{"compound": "NiAlGe", "space_group": "F-43m", "method": "DFT-PBEsol", "calculated E_gap [eV]": 0.00}
{"compound": "Ca4Cd4SiGe3", "space_group": "I4mm", "method": "hybrid DFT (HSE06)", "remark": "doubtful", "density of states N(E) averaged over approximately EF ± 0.4 eV [states/eV per atom]": 0.145}
{"compound": "RhCu4", "space_group": "I4/m", "method": "AM05", "ΔHf [eV/atom]": 0.04}
{"compound": "VOs", "space_group": "Pm-3m", "method": "hybrid DFT (HSE06)", "calculated E_gap [eV]": 0.00}
{"compound": "CaPt3Al2", "space_group": "P6/mmm", "method": "PET-OMat-S (machine-learned potential)", "arithmetic mean of the Voigt and Reuss shear moduli [GPa]": 71.80, "Young's modulus (Voigt–Reuss–Hill average) [GPa]": 181.6, "elastic constant C11 [GPa]": 218.7, "elastic constant C12 [GPa]": 61.12, "elastic constant C13 [GPa]": 85.38, "elastic constant C33 [GPa]": 268.7}
{"compound": "Mg2CdC3N6", "space_group": "C2/m", "method": "hybrid DFT (HSE06)", "remark": "doubtful: it includes the strain energy of another functional's geometry", "enthalpy of mixing ΔH_mix from the R-3m end members MgCN2 and CdCN2 [meV/atom]": 4.959}
{"compound": "BeCdGe2Sb4", "space_group": "I-4", "method": "SevenNet-0 (machine-learned potential)", "volume [Å³ per atom]": 29.8}
{"compound": "SrPdO3", "space_group": "P63mc", "method": "r²SCAN+D3(BJ)", "ΔHf [eV/atom]": -1.62}
{"compound": "Cs2K2ZnBi2", "space_group": "R-3m", "method": "DFT-PBEsol", "mh* (harmonic average over directions) [m_0]": 1.204, "arithmetic mean of the Voigt and Reuss shear moduli [GPa]": 5.53, "Young's modulus (Voigt–Reuss–Hill average) [GPa]": 14.13, "elastic constant C11 [GPa]": 19.32, "elastic constant C12 [GPa]": 7.09}
{"compound": "Ir2PdGa3", "space_group": "P4/mmm", "method": "HSE12+SOC", "density of states N(E) averaged over approximately EF ± 0.2 eV [states/eV per atom]": 0.168}
{"compound": "ordered Al0.5Ga0.5As0.5Sb0.5", "space_group": "Cc", "method": "DFT-PBEsol", "frequency of the lowest Γ-point optical mode (negative values denote imaginary frequencies) [cm⁻¹]": 65.16}
{"compound": "AuCuIn4", "space_group": "P4/mmm", "system": "+1% biaxial strain in (110), no Poisson relaxation", "method": "PET-MAD-S 1.6 (machine-learned potential)", "remark": "without LO-TO splitting", "top zone-centre optical mode [cm⁻¹]": 146}